Computed values

Zr4CoAs [P4/mcc] by PBE → largest spin moment on one atom 0.000 μB
AgCrO2 [C2/m], on the lattice of NaCrO2 by PBEsol+U (remark: doubtful) → hole mass (harmonic mean over directions) 1.979 m_e
WCoP [Pnma], +1% biaxial strain in the (001) plane, other dimensions held by PBE → mean distance to the nearest neighbour 2.263 Å, shortest distance from P to its first shell of neighbours 2.202 Å, longest distance from P to its first shell of neighbours 2.640 Å
AuSbV₂O₇ [C2], +3% biaxial strain in the (001) plane by PBEsol → lattice constant a 7.571 Å, lattice constant b 8.985 Å, lattice constant c 5.142 Å, density 5.205 g/cm³, mean distance to the nearest neighbour 1.767 Å, shortest distance from Au to its first shell of neighbours 2.014 Å